{"compound": "ZrB2", "space_group": "P6/mmm", "system": "interstitial Co", "method": "RPBE on r2SCAN geometries", "remark": "not checked against measurements; may not be converged with the cell's size; it pushes an atom of B off its site", "solution energy (against bulk Co) [eV]": 6.01}
{"compound": "YF₃ (010)", "system": "reaction Y(hfac)2* + F* → Y vacancy + YF(hfac)2(g) at a top Y atom (originally bonded to 8 F), 1.66 nm² cell", "method": "RPBE//r2SCAN+rVV10", "remark": "not checked against measurements; a state may be metastable", "desorption energy of the etch product [eV]": 0.39}
{"compound": "O impurity at the (112̄1) symmetric tilt boundary with [11̄00] tilt axis in hexagonal close-packed Ru", "system": "most stable interstitial site, one solute atom per 0.84 nm²", "method": "r²SCAN", "remark": "this method missed its lab check", "segregation energy from an interstitial site in bulk Ru (negative if bound) [eV]": -0.60}
{"compound": "adlayer of TiCp on Si-terminated C49-TiSi2(021) (axes a < c < b)", "system": "1.9 nm² cell", "method": "RPBE//rev-vdW-DF2", "remark": "not checked against measurements; a forced packing, past saturation; the program warned about an electronic state", "mean formation energy per adsorbate (4.7 per nm², against Ti(s), CH4(g) and H2(g)) [eV]": 5.99}
{"compound": "clean Mo(110)", "system": "reaction [C8H17S]* + MoCl5 → Cl* + [C8H17S]MoCl4* at a full inhibitor layer of 1-octanethiol (bound by OctSH → C8H17S* + ½ H2; 5.9 per nm²), less one molecule per cell,, 1.54 nm² cell", "method": "rev-vdW-DF2//r2SCAN+rVV10", "remark": "not checked against measurements; the reference layer relaxed to a lower form; the top may be a constrained point on the way into the layer", "transition-state energy (relative to the separated reactants) [eV]": -0.04}
{"compound": "amorphous InGaZnO₄ with a low mass density of 5.24 g cm⁻³", "system": "O atom (bonded to 1 In, 1 Ga and 2 Zn; 2.88 Å from the defect) at an O vacancy (charge +2; the missing O was bonded to 1 In, 1 Ga and 1 Zn; nearest metals In at 2.5 Å, Zn at 2.7 Å, Ga at 2.8 Å, Zn at 3.0 Å and In at 3.1 Å)", "method": "r²SCAN", "remark": "such values missed their lab check; a learned potential made the glass", "quadrupole coupling C_Q of ¹⁷O [MHz]": -3.76, "field-gradient asymmetry η": 0.02}
{"compound": "regular Zn-O bond near the a-HfO₂/a-InGaZn₄O₇ interface", "system": "1.9 Å into the amorphous InGaZn4O7 from interface 2, total charge 0, reaction: Zn-O + H2O → Zn-OH + H-O", "method": "HSE06", "remark": "one path at one site in one model; not checked against measurements", "forward barrier [eV]": 0.82, "reverse barrier [eV]": 0.36, "reaction energy (final less initial state) [eV]": 0.46}
{"compound": "Ge(111) with a monolayer of Cl (one on each outermost Ge atom)", "system": "etch step (*Ge)3GeCl + NH3(g) → (*Ge)3Ge(NH2) + HCl(g) (NH3 replacing Cl), 1.25 nm² cell", "method": "rev-vdW-DF2//r2SCAN+rVV10", "remark": "not checked against measurements", "adsorption energy before reaction (negative if bound) [eV]": -0.12}
{"compound": "an adlayer of dmap on Ni-terminated δ-Ni2Si(100) (axes b < a < c)", "system": "1.57 nm² cell, dmap: 1-dimethylamino-2-propoxide", "method": "rev-vdW-DF2", "remark": "not checked against measurements; a forced packing, past saturation", "mean formation energy per adsorbate (3.8 per nm², against CH4(g), H2O(g), NH3(g) and H2(g)) [eV]": 4.03}
{"compound": "reaction Cu(hfac)* → Cu* + hfac* on Al-terminated θ-CuAl2(001)", "system": "hfac: hexafluoroacetylacetonate", "method": "harmonic transition-state theory on rev-vdW-DF2", "remark": "this method missed its lab check on barriers; the surface itself rearranges; an earlier saddle may be higher", "log10 of the forward rate constant in s⁻¹ (200 °C)": 8.9, "log10 of the forward rate constant in s⁻¹ (300 °C)": 9.4, "log10 of the forward rate constant in s⁻¹ (400 °C)": 9.8, "log10 of the backward rate constant in s⁻¹ (300 °C, per site at unit coverages)": 7.6}
{"compound": "amorphous SiO2 with 4.1 OH per nm²", "system": "bis(acetylacetonato)dicarbonylruthenium adsorbed on a full inhibitor layer of bis(dimethylamino)dimethylsilane (bound by SiMe2(NMe2)2 + H* → SiC4H12N* + C2H7N; 2.1 per nm²), 1.45 nm² cell", "method": "transition-state theory on ωB97M-V//r2SCAN+rVV10", "remark": "not checked against measurements; one patch of a glass that a learned potential made; the slab has a lower form; with estimated vibrations", "Arrhenius activation energy of molecular desorption (250 °C) [eV]": 0.76, "log10 of the rate constant of molecular desorption in s⁻¹ (150 °C)": 9.7, "log10 of the rate constant of molecular desorption in s⁻¹ (250 °C)": 11.4, "log10 of the rate constant of molecular desorption in s⁻¹ (350 °C)": 12.6}
{"compound": "Ta(NH3)Br3 adsorbed on N-terminated ε-TaN(10-11)", "method": "rev-vdW-DF2", "remark": "some starts fell apart, so it may be short-lived", "net Bader charge on the adsorbate [e]": -0.14, "work function change on adsorption (one adsorbate per 1.12 nm²) [eV]": -0.95, "highest harmonic wavenumber of the adsorbate [cm-1]": 3435}
{"compound": "isolated neutral Ni–I atom pair", "system": "lowest electronic state found, relative to the separate atoms", "method": "scalar-relativistic MP2", "remark": "not checked against measurements", "interaction energy (1.4 Å apart) [eV]": 22.57, "interaction energy (1.5 Å apart) [eV]": 13.35, "interaction energy (1.6 Å apart) [eV]": 7.188, "interaction energy (1.8 Å apart) [eV]": 0.322, "interaction energy (2 Å apart) [eV]": -2.460, "interaction energy (2.2 Å apart) [eV]": -3.308}
{"compound": "cubic CaF₂", "space_group": "Fm3̄m, no. 225", "system": "chlorine on the fluorine site (Cl_F), with the pure elements as reservoirs", "method": "r2SCAN with HSE06 band edges", "remark": "not checked against measurements", "formation energy with Fermi level in mid gap [eV]": 3.63, "most stable charge with Fermi level in mid gap [e]": 0.00}
{"compound": "isolated neutral Fe–Hf atom pair", "system": "lowest electronic state found, relative to the separate atoms", "method": "scalar-relativistic LDA", "remark": "not checked against measurements; lacks spin-orbit coupling, which matters here", "interaction energy (1.6 Å apart) [eV]": -3.365, "interaction energy (1.8 Å apart) [eV]": -5.472}
{"compound": "Si–O bond cleavage in SiF₃-OB(OH)₃⁻ (borosilicate glass cluster model) by HF in aqueous solution", "system": "3 further explicit waters, etchant at 1 mol/L, associative path", "method": "PBE0-D3(BJ)/SMD//B3LYP-D4", "remark": "this method missed its lab check; the change with temperature is unreliable", "log10 of the Eyring rate per bond in s⁻¹ (80 °C, 1 mol/L of etchant)": 8.6}
{"compound": "post-reaction complex of the ligand exchange VOCl₃ + Al(CH₃)₃ → VO(CH₃)Cl₂ + Al(CH₃)₂Cl in the gas phase", "system": "singlet", "method": "PW6B95-D3(BJ)//ωB97X-D3(BJ)", "remark": "not checked against measurements", "enthalpy at 298 K relative to the separated reactants [kJ/mol]": -117.7}
{"compound": "gas-phase dissociative electron attachment e⁻ + GeH2(PMe3) → GeH(PMe3)⁻ + H", "method": "r2SCAN-D4//ωB97X-D3(BJ)", "remark": "not checked against measurements", "thermochemical threshold energy at 0 K [eV]": 2.52}
{"compound": "SrRuO₃/t-PbTiO₃ (P4mm)/SrRuO₃ (001) junction with SrO-terminated electrodes at zero bias (short circuit)", "system": "21 cation planes thick, ending in TiO2, cubic perovskite SrRuO3 strained to fit the film, abrupt single-domain model, at the interface that the polarization points toward", "method": "r2SCAN+rVV10", "remark": "not checked against measurements", "areal density of contacts from the film's Ti to the electrode's Sr [per nm²]": 26.6, "shortest length of contacts from the film's Ti to the electrode's Sr [Å]": 3.42, "mean length of contacts from the film's Ti to the electrode's Sr [Å]": 3.42, "areal density of contacts from the film's Pb to the electrode's Sr [per nm²]": 6.6, "shortest length of contacts from the film's Pb to the electrode's Sr [Å]": 3.98, "mean length of contacts from the film's Pb to the electrode's Sr [Å]": 3.98}
{"compound": "gas-phase dissociative ionization e⁻ + MgCp(NCO) → Mg(NCO) + Cp⁺ + 2 e⁻", "method": "r2SCAN-D4//ωB97X-D3(BJ)", "remark": "not checked against measurements", "thermochemical threshold energy at 0 K [eV]": 11.64}
{"compound": "hydroxylated m-ZrO₂(1̄11), bridging OH coverage 4.5 nm⁻²", "system": "tricarbonyl(trimethylenemethane)ruthenium adsorbed on a full inhibitor layer of acetylacetone (enol) (bound by Hacac + OH* → C5H7O2* + H2O; 3.0 per nm²), less one molecule per cell,, 1.33 nm² cell", "method": "optB88-vdW//r2SCAN+rVV10", "remark": "not checked against measurements; the reference layer relaxed to a lower form", "molecular adsorption energy (negative if bound) [eV]": -0.76}
{"compound": "4-layer stack of InSe in AbbA BccB AbbA BccB stacking", "system": "sites lettered from the bottom, anions in capitals, doped by two symmetric gates, carriers at 300 K, atoms held fixed, steps are vacuum above minus below, each extrapolated to the plane midway between the outermost atoms", "method": "LDA", "remark": "the same calculation in r2SCAN+rVV10 missed its lab check", "electrostatic potential step with 3×10¹³ electrons per cm² [mV]": -16.0}
{"compound": "the reaction hfac* + HCOOH* → Hhfac* + HCOO* on Ir(211)", "system": "Hhfac: hexafluoroacetylacetone (enol), hfac: hexafluoroacetylacetonate", "method": "rev-vdW-DF2", "remark": "not checked against measurements", "reaction energy (each species adsorbed separately) [eV]": -0.79}
{"compound": "NiBi3", "space_group": "Pnma", "system": "r2SCAN structure, axes b < a < c", "method": "LAK", "remark": "without dispersion, so weakly bound layers or chains may lie too far apart", "product ρλ of resistivity and mean free path (constant mean free path, along a) [×10⁻¹⁶ Ω m²]": 41.6, "product ρλ of resistivity and mean free path (constant mean free path, along b) [×10⁻¹⁶ Ω m²]": 13.6, "product ρλ of resistivity and mean free path (constant mean free path, along c) [×10⁻¹⁶ Ω m²]": 34.1, "product ρλ of resistivity and mean free path (constant mean free path, from the conductivity's mean over directions) [×10⁻¹⁶ Ω m²]": 23.7}
{"compound": "amorphous InGaZnO_x (In/Ga/Zn molar ratio 1/4/1)", "system": "In atom (neighbours O at 2.00, 2.03, 2.08, 2.36 and 2.45 Å; nearest metal Ga at 3.01 Å; 4.17 Å from the defect) at interstitial H (charge 0; as H on metal; nearest metals Zn at 1.7 Å, Zn at 1.8 Å, Ga at 2.9 Å, Ga at 3.0 Å and In at 3.1 Å)", "method": "LAK on r2SCAN geometries", "remark": "a learned potential made the glass; the structure isn't a minimum in HSE06; this form is never the stable one in HSE06", "net s spin on the atom (in its PAW sphere) [electrons]": -0.001, "net p spin on the atom (in its PAW sphere) [electrons]": -0.001, "net d spin on the atom (in its PAW sphere) [electrons]": 0.001}
{"compound": "the gas-phase reaction In(CF3)Cl2 → InCl2 + CF3", "method": "a collision-limit estimate on ωB97M(2)//PBE0-D3(BJ)", "remark": "not checked against measurements", "log10 of an upper bound on the high-pressure rate constant in s⁻¹ (200 °C)": -7.4, "log10 of an upper bound on the high-pressure rate constant in s⁻¹ (300 °C)": -2.9, "log10 of an upper bound on the high-pressure rate constant in s⁻¹ (400 °C)": 0.2}
{"compound": "OH-terminated amorphous HfO₂ (6.7 OH nm⁻²)", "system": "full inhibitor layer of aniline (bound by aniline + OH* → C6H6N* + H2O), 1.19 nm² cell, 4.2 molecules per nm²", "method": "ωB97M-V//r2SCAN+rVV10", "remark": "r2SCAN+rVV10 missed its lab check on layers' densities and losses; one patch of a glass that a learned potential made; the full layer is unfavourable at 200 °C and 100 Pa", "mean reaction energy per molecule [eV]": 0.28, "reaction energy of putting back the most weakly held molecule [eV]": 0.54}
{"compound": "clean Rh(111)", "system": "C atom (in CO; bonded to O, and to 3 Rh of the surface) of the adsorbed product of the step Ru(dmbd)(CO)3 → Ru(dmbd)(CO)2* + CO* (dmbd = 2,3-dimethylbutadiene), coverage 1.01 per nm²", "method": "RPBE ΔSCF on r2SCAN+rVV10 geometries", "remark": "its lab check passed, but had no case like this; the product may have lower forms", "core-level C 1s binding energy (from the Fermi level, calibrated to one measured line) [eV]": 285.22}
{"compound": "atomic Cl adsorbed on GaN(0001), with three F for every four top Ga atoms", "system": "coverage 0.95 per nm²", "method": "r2SCAN+rVV10", "remark": "a self-trapped state could be lower; the gap nearly closes, so it's sensitive to the cell and method; the slab has an unscreened polarization field; a bond of the surface opens", "deformation energy of the surface [eV]": 1.23, "interaction energy of the deformed adsorbate and surface [eV]": -3.09, "nonlocal dispersion term of the adsorption energy [eV]": -0.23, "zero-point energy change on adsorption [eV]": 0.03, "highest harmonic wavenumber of the adsorbate [cm-1]": 292}
{"compound": "amorphous In-Ga oxide (In:Ga = 3:1)", "system": "O atom (neighbours Ga at 1.84 Å (which has 4 O), In at 2.17 Å (5 O), In at 2.25 Å (5 O), In at 2.42 Å (5 O); 3.09 Å from the defect) at an O vacancy (charge +1; the missing O was bonded to 4 In; nearest metals In at 2.0 Å, In at 2.2 Å, In at 2.3 Å, In at 3.0 Å and Ga at 3.2 Å)", "method": "r²SCAN", "remark": "not checked against measurements; a learned potential made the glass; it may ionize in a larger cell; this form is never the stable one in HSE06", "isotropic ¹⁷O hyperfine coupling [MHz]": -80.0, "principal ¹⁷O hyperfine value (smallest in size) [MHz]": -70.0, "principal ¹⁷O hyperfine value (middle in size) [MHz]": -71.0, "principal ¹⁷O hyperfine value (largest in size) [MHz]": -98.0}
{"compound": "amorphous In-Zn oxide (In:Zn = 1:3)", "system": "Zn atom (neighbours O at 1.93, 1.93 and 2.03 Å; H at 1.60 Å; nearest metal Zn at 2.62 Å; 1.6 Å from the defect) at an O vacancy holding one H (charge +1; as H on metal; the missing O was bonded to 2 In and 2 Zn; nearest metals Zn at 1.8 Å, Zn at 2.3 Å, In at 2.5 Å, In at 2.6 Å and Zn at 2.8 Å)", "method": "r²SCAN", "remark": "such values missed their lab check; a learned potential made the glass", "quadrupole coupling C_Q of ⁶⁷Zn [MHz]": 15.2, "field-gradient asymmetry η": 0.78}
{"compound": "oxygen vacancy in amorphous In₂O₃", "system": "mean over sites", "method": "DD-PBE0 + transition-state theory with r2SCAN prefactors", "remark": "a learned potential made the glass; not checked against measurements", "log10 of the lowest-barrier hop's rate per second (charge +2, the vacancy moves, at 100 °C)": 4.5, "log10 of the lowest-barrier hop's rate per second (charge +2, the vacancy moves, at 250 °C)": 6.8, "log10 of the lowest-barrier hop's rate per second (charge +2, the vacancy moves, at 400 °C)": 8.1}